Simulation summary

| Compound | Case | Functional | Remark | ¹¹⁵In nuclear quadrupole coupling constant (C_Q) [MHz] | EFG tensor asymmetry |
|---|---|---|---|---|---|
| glassy InGaZnO4 | In atom (with a share of the trapped electrons; neighbours O at 2.15, 2.17, 2.27 and 2.35 Å; nearest metal Zn at 2.69 Å; 3.96 Å from the defect) at interstitial H (charge -1; as a hydroxyl; nearest metals Ga at 2.3 Å, Ga at 2.4 Å, Ga at 2.7 Å, Zn at 2.7 Å and Zn at 2.7 Å) | LAK on r²SCAN geometries | such values missed their lab check, which had only other elements; a learned potential made the glass; the structure isn't a minimum in HSE06; it may ionize in a larger cell; metals trap two of the electrons, and in HSE06 such forms are almost never as stable as charge +1; includes a lasting rearrangement of the glass | -250 | 0.69 |